formula & symmetry & system & method & remark & result \\
\hline
gaseous CrCpF & - & name: (cyclopentadienyl)fluorochromium & ωB97X-D3(BJ) & - & shortest central atom–ligand distance d(Cr–C) 2.276 Å; largest Cr–C separation between centre and ligand 2.326 Å; Cr–F distance 1.823 Å; Cp(centroid)–Cr–F 156 deg \\
Ga-Zn-O in the amorphous phase (Ga:Zn at. ratio 2:1) & - & Ga atom (bonded to 4 O; to 5 O without the defect; 2.15 Å from the defect) at interstitial H (charge -1; as a hydroxyl; nearest metals Ga at 2.2 Å, Ga at 2.2 Å, Zn at 2.4 Å, Ga at 2.9 Å and Ga at 3.1 Å) & LAK on r2SCAN geometries & such values missed their lab check; a learned potential made the glass; metals trap two of the electrons & ⁷¹Ga quadrupole coupling C_Q (eQV_zz/h) -10.1 MHz \\
In-Zn-O in the amorphous phase (In:Zn at. ratio 5:1) & - & O atom (of those within 4 Å) whose 1s level changes most at an O vacancy (charge +2) & HSE06 on r2SCAN geometries & such values missed their lab check; a learned potential made the glass; some sites aren't minima in HSE06; some sites include a lasting rearrangement of the glass & ¹⁷O NMR quadrupolar coupling magnitude abs(C_Q), averaged over 34 sites 3.37 MHz; lower end of the range of ¹⁷O C_Q magnitudes across 34 sites 1.22 MHz; ¹⁷O NMR quadrupolar coupling magnitude abs(C_Q), highest of 34 sites 6.99 MHz; spread (1 s.d.) in the absolute value of the nuclear quadrupole coupling constant C_Q of ¹⁷O among 34 sites 1.41 MHz; mean absolute ¹⁷O NQCC (C_Q) for the 4 sites with a first coordination shell of 2 In and 1 Zn 3.75 MHz; average of abs(C_Q) for oxygen-17 over the 7 sites where it is bound to 3 In 5.17 MHz \\
gaseous TaI2 & - & name: tantalum diiodide & G0W0@ωB97X-D3(BJ)//ωB97X-D3(BJ) & not checked against measurements; a ground state's spin is unsure & electron binding energy of occupied level 1, numbered downward from the highest with degenerate levels taken together 7.8 eV; electron binding energy of occupied level 2, numbered downward from the highest with degenerate levels taken together 8.7 eV; electron binding energy of occupied level 3, numbered downward from the highest with degenerate levels taken together 10.2 eV; electron binding energy of occupied level 4, numbered downward from the highest with degenerate levels taken together 10.6 eV; electron binding energy of occupied level 5, numbered downward from the highest with degenerate levels taken together 10.6 eV; electron binding energy of occupied level 6, numbered downward from the highest with degenerate levels taken together 12.4 eV \\
wurtzite AlN & P6₃mc, #186 & cobalt replacing aluminum (Co_Al), charge +1, 5 unpaired electrons, no free-carrier scattering, averaged over directions & PBEsol (partly with r2SCAN force constants) + T-matrix and Boltzmann transport & the same calculation in r2SCAN missed its lab check on dopants that give free carriers; the defect's scattering is probably a little low; leaves out scattering by the defect's spin or reorientation & defect concentration giving Δκ_L/κ_L,0 = −10% at 300 K 8.4e+18 cm^-3; defect concentration giving Δκ_L/κ_L,0 = −50% at 300 K 1.2e+20 cm^-3 \\
short-circuit capacitor model of (001) Hf₀.₅Zr₀.₅O₂ in the monoclinic P21/c structure, contacted on both sides by RuO₂(100) with O termination & - & 8 cation planes thick, ordered alloy, clamped to the polar phase's lattice, twofold axis a along the polar phase's long axis, rutile RuO2 strained to fit the film, abrupt single-domain model & PBEsol on r2SCAN+rVV10 geometries & the same calculation in HSE06 missed its lab check & interfacial E_C − E_F (top and bottom average) 2.35 eV; mean Schottky barrier for holes at the two interfaces 1.44 eV \\
a bilayer of MoSSe (Se-Mo-S from the bottom) on MoSSe (S-Mo-Se from the bottom) in AbA BcB stacking & - & at +2% biaxial strain, sites lettered from the bottom, anions in capitals & r2SCAN+rVV10 & not checked against measurements & valence band maximum at the Γ point with respect to the top-surface vacuum level -5.933 eV; VBM weight on layer 1 from the bottom 44 %; VBM weight on layer 2 from the bottom 56 %; E_C(K) − E_vac,top -4.914 eV; fraction of the CBM probability density in layer 1 from the bottom 100 %; fraction of the CBM probability density in layer 2 from the bottom 0.00 % \\
Si(100)-(2×1) with every dimer capped by one NH₂ and one H, the NH₂ groups aligned on one side of the row & - & Cl atom (bonded to Si; one of 6 alike) of intact adsorbed Si2Cl6, coverage 0.85 per nm² & r2SCAN+rVV10 & - & Cl–Si bond length 2.13 Å; vertical distance above the highest heavy atom of the adsorbate-free surface 2.4 Å \\
alpha-cristobalite SiO₂ (101) surface carrying 4.9 × 10¹⁴ single silanols/cm² & - & band of the Si-O stretch of OH bonded to Si (mixed with the motion of the slab's own bonds; the highest in wavenumber of 3 such; one mode per cell) at the reacting site after the step O-H* + Si(nPr)(OMe)3 → O-Si(OMe)3* + C3H8, 1.6 nm² cell & DFT-PBEsol & such values missed their lab check in r2SCAN+rVV10; the product may have lower forms & harmonic frequency 1003 cm⁻¹ \\
OsAl & Pm3̄m, #221 & vacancy-mediated rhodium diffusion, on Al's site, paired with a vacancy of Al & RPBE on r2SCAN geometries & not checked against measurements; a lower, disordered structure isn't counted; an upper bound; activation energies built on it missed their lab check & migration energy for three-dimensional diffusion 4.21 eV; highest transition-state energy among the impurity hops, referenced to the ground-state impurity–vacancy complex 1.90 eV \\
splitting of surface-bound N₂O into surface-bound NO and N on the molybdenum (110) surface already carrying 2.3 ethylcyclopentadienyl ligands per square nanometer & - & 1.75 nm² cell & RPBE//rev-vdW-DF2 & not checked against measurements; an adsorbed state may be short-lived; it may split as it lands & surface reaction energy ΔE, each adsorbate in its own cell -1.77 eV \\
tetragonal ZrO₂ (P42/nmc) with anion-sublattice substitution of 3.12% N and 3.12% Cl & - & stress-free, Zr32O60N2Cl2 cell & DFT-PBEsol & the same calculation in r2SCAN+rVV10 missed its lab check; the tetragonal cell is distorted, and is tetragonal only on average & energy relative to the polar o-phase (Pca2_1) 26.2 meV per formula unit \\
(001) surface of monoclinic WO₃, bare at first, then loaded with 3.7 HCl per nm² & - & removal of one surface atom as H2O(g), 1.08 nm² cell & rev-vdW-DF2//r2SCAN+rVV10 & not checked against measurements; an upper bound & ΔE_removal at the most favorable site found, with any ligands drawn from the surface 2.12 eV \\
porous organosilicate glass (SiCOH) with two methyl groups to three Si (modelled as Si27C18O45H54) & - & reaction Si-CH3 + HBr → Si-Br + CH4 of one molecule with one Si-CH3 bond, at one 1.84 Å bond picked as typical, with the attacked Si bonded to 3 O and 1 C, and the leaving C to 3 H and 1 Si at angles of 110°, 110° and 112° to the bond, at the transition state & r2SCAN+rVV10 & the glass is a bond-switching model & q_Bader(attacked Si) 3.16 e; atoms-in-molecules (AIM) net charge of the leaving carbon -0.36 e; q_Bader(Br of the molecule) -0.66 e; Bader charge of the transferred hydrogen -0.03 e \\
rutile TiO₂ & P4₂/mnm, #136 & nickel replacing titanium (Ni_Ti), charge +2, spin 1, about Cs symmetry, nucleus: Ni with 6 O at 1.85 to 1.87 Å, part of the defect, 1.86 Å from the atom with the most spin & PBEsol on HSE06 geometries & transition-metal guests' couplings missed their lab check; a lower, rearranged state exists; the ground state is unsure; not a gapped ground state in this method; the orbital term is left out, and may be large & dipolar hyperfine parameter T for ⁶¹Ni (A_∥ = A_iso + 2T) -4.87 MHz \\
the gas-phase protolysis Ta(CH3)3Cl2 + PH3 → Ta(CH3)3(PH2)Cl + HCl & - & - & ωB97X-D3(BJ) & - & change in entropy from reactants to products at 298 K and 1 bar 3.9 J/(mol K); vibrational zero-point term in Δ_rH -3.8 kJ/mol \\
H2O-mediated scission of B-O in [BF₃-OSiH₃]⁻ in water, a cluster mimicking borosilicate glass & - & 3 further explicit waters, in pure water, direct path with no adduct & LC-ωPBE-D3(BJ)/SMD//B3LYP-D4 & this method missed its lab check; the change with temperature is unreliable & log10 of the Eyring rate constant per bond (s⁻¹) in pure water at 80 °C -13.4; log10 of the Eyring rate constant per bond (s⁻¹) in pure water at 160 °C -9.7 \\
AlAs & F4̄3m, #216 & primary knock-on aluminum atom, bonded to 4 As, 144-atom cell at 0 K, kicked about 3° off [100], 53° from pointing at a bonded neighbour, on a line that passes 1.8 Å from the As atom 4.3 Å ahead & r2SCAN molecular dynamics & - & highest kinetic energy reached by any atom except the primary knock-on atom after a recoil of 20.6 eV 6.0 eV; highest kinetic energy reached by any atom except the primary knock-on atom after a recoil of 22.6 eV 7.9 eV; highest kinetic energy reached by any atom except the primary knock-on atom after a recoil of 24.8 eV 10.5 eV \\
subsurface interstitial F under the Ni-terminated δ-Ni2Si(100) surface & - & axes b < a < c, the most weakly bound atom of an adsorbed layer of 9.6 F atoms/nm² (5 per cell), with the others left on the surface, most stable site up to 2.15 Å deep & BEEF-vdW on rescaled rev-vdW-DF2 geometries & the same calculation in rev-vdW-DF2 missed its lab check on pure metals; the layer reconstructs the surface, and other reconstructions may be lower; a whole plane shifted sideways, so it may depend on the slab's size; reference state: metastable, as a structure with another adatom moved lies lower & energy relative to adsorbed F 2.47 eV \\
interstitial hydrogen near the interface between nitrided SiO₂ and 4H-SiC(112̄0) & - & 0.2 Å into the 4H-SiC from interface 1, bonded to 1 N at charge +1, bonded to 1 Si at charge -1, Fermi level at the VBM of 4H-SiC, against H2 molecules & DFT-r2SCAN & one site in one model; not checked against measurements & formation energy (q = +1) -0.99 eV; formation energy (q = 0) 2.52 eV; formation energy (q = -1) 3.36 eV \\
HfSiO4 & I41/amd & Fe on Hf's site, charge -2, spin 2, about D2d symmetry, nucleus: Si with 4 O at 1.60 to 1.64 Å, 2.99 Å from the atom with the most spin, mean of 2 alike & DD-PBE0 on HSE06 geometries & - & Voronoi spin population of the atom 0.000 electrons \\
reaction of CoCl₂ with CH₃OH to form Co(CH₃O)Cl and HCl in the gas phase & - & - & CCSD(T)//ωB97X-D3(BJ) & the same calculation in ωB97M-V missed its lab check on transition metals' reaction enthalpies; a large T1 diagnostic & 298 K reaction enthalpy 59.4 kJ/mol \\
hydrogen-terminated Ge(001)-2×1 surface & - & reaction SiH2Cl2(g) + H* → SiHCl2* + H2(g) (exchange with a surface group; the two bonds swap partners) at a surface Sn atom next to Ge, 2.56 nm² cell & r2SCAN+rVV10 & not checked against measurements & E_ads before reaction (negative = bound) -0.27 eV; E_rxn (separated products vs. separated reactants) -0.43 eV; reaction energy to the adsorbed product state, referenced to the separated reactants, before desorption -0.49 eV; energy needed to release the adsorbed product into the gas phase 0.06 eV \\
HF/H₃PO₄-driven Si-O bond-breaking step of Si(OH)₂-O within the strained SiO₂ model ring Si(OH)₂O(SiH₂O)₂, in water & - & 3 further explicit waters, etchant at 1 mol/L, its parts already together, associative path & ωB97M-V/SMD//B3LYP-D4 & this method missed its lab check & gas-phase electronic contribution to ΔG‡ at 25 °C -37.2 kJ/mol; continuum solvation component of the Gibbs free energy barrier at 25 °C 18.6 kJ/mol; zero-point correction to the Gibbs free energy barrier at 25 °C 11.9 kJ/mol; thermal enthalpy part of the Gibbs energy barrier at 25 °C -3.2 kJ/mol; entropy term (-TΔS) of the free energy barrier at 25 °C 62.4 kJ/mol \\
single Zn adatom at an A step (with a square microfacet) of Hf(0001) & - & - & transition-state theory on r2SCAN+rVV10 with PBEsol's prefactor & this method missed its lab check on barriers; the slab's magnetism may be an artefact & per-path rate constant for hopping along the foot of the step at 25 °C 140000 s⁻¹; per-path rate constant for hopping along the foot of the step at 100 °C 4.2e+06 s⁻¹; per-path rate constant for hopping along the foot of the step at 250 °C 2.1e+08 s⁻¹; per-path rate constant for hopping along the foot of the step at 400 °C 1.8e+09 s⁻¹ \\
H₂O₂-induced oxidation in water of the Ge–Si linkage in a Ge(SiH₃)(OH)₂–SiH₃ cluster representing SiGe & - & 6 further explicit waters, etchant at 1 mol/L, multistep oxidation & ωB97M-V/SMD//B3LYP-D4 & this method missed its lab check; ωB97M-V's barriers for Ge and SiGe are far above those from measured etch rates & gas-phase electronic contribution to ΔG‡ at 25 °C 24.8 kJ/mol; continuum solvation component of the Gibbs free energy barrier at 25 °C -6.7 kJ/mol; zero-point correction to the Gibbs free energy barrier at 25 °C 6.5 kJ/mol; thermal enthalpy part of the Gibbs energy barrier at 25 °C -2.4 kJ/mol \\
reaction of W(CH₃O)Cl₄ with CH₃OH to form W(CH₃O)₂Cl₃ and HCl in the gas phase & - & - & ωB97X-D3(BJ) & - & length of the reacting W–Cl bond in the first reactant 2.31 Å; MBO(W–Cl) for the reacting bond in the first reactant 1.05; Hirshfeld stockholder charge of the first reactant's tungsten atom 0.58 e; separation between the H and O atoms of the second reactant's reacting bond 0.96 Å; Mayer's bond order for the reacting hydrogen-oxygen bond in the second-listed reactant 0.98 \\
O-covered CoSi₂(111), Si-Co-Si trilayer terminated (3.6 O per nm², starting from the bare surface) & - & removal of one surface atom as CoO(g), 1.10 nm² cell & RPBE//r2SCAN+rVV10 & not checked against measurements; a rebuilt layer, which a real surface needn't reach; an upper bound & ΔE_removal at the most favorable site found, with any ligands drawn from the surface 7.00 eV \\
amorphous phase of In-Ga-Zn-O with 10:1:1 cation stoichiometry & - & O atom (neighbours Ga at 1.98 Å (which has 4 O), In at 2.10 Å (5 O), Zn at 2.11 Å (4 O); 2.47 Å from the defect) at an O vacancy holding one H (charge +1; as H on metal; the missing O was bonded to 1 In, 1 Ga and 1 Zn; nearest metals Ga at 1.8 Å, Zn at 2.0 Å, In at 2.2 Å, In at 3.3 Å and In at 3.7 Å) & DFT-r2SCAN & such values missed their lab check; a learned potential made the glass; the structure isn't a minimum in HSE06 & nuclear quadrupole coupling constant C_Q of ¹⁷O -3.99 MHz; asymmetry parameter η of the electric field gradient tensor 0.71 \\
P vacancy point defect near the junction of InP(001) and In₀.₅Ga₀.₅As lattice-coherent with it in the plane & - & 8.2 Å into the InP from interface 1, at a site bonded to 4 In & DFT-HSE06 & one site in one model; one charge is only metastable; this method missed its lab check & E_t − E_v (+1/-1), InP 1.05 eV; depth of the (+1/-1) level below the InP conduction band minimum 0.28 eV \\
bare α-Al2O3(1-102) & - & ordered monolayer of the phosphonic acid C10H6F17O3P (R-PO(OH)2 → RPO3H* + H*, R = 1H,1H,2H,2H-perfluorodecyl, H* on a surface anion), 2.74 molecules per nm², 2 per cell & rev-vdW-DF2 & this kind of calculation missed its lab check; such changes were mostly too negative; protons moved, so the layer isn't quite the equation's product & WF shift vs. uncoated substrate (flat-band vacuum-level step) 0.78 eV \\
gas-phase silylation reaction NbBr₅ + Si₂Cl₆ → Nb(SiCl₃)Br₄ + SiBrCl₃ & - & - & transition-state theory with Eckart tunneling on r2SCAN-D4//ωB97X-D3(BJ) & not checked against measurements & log10 rate constant (cm3 molecule-1 s-1, 100 °C, high-P limit) -42.1; log10 rate constant (cm3 molecule-1 s-1, 200 °C, high-P limit) -36.6; log10 rate constant (cm3 molecule-1 s-1, 300 °C, high-P limit) -33.1; log10 rate constant (cm3 molecule-1 s-1, 400 °C, high-P limit) -30.5 \\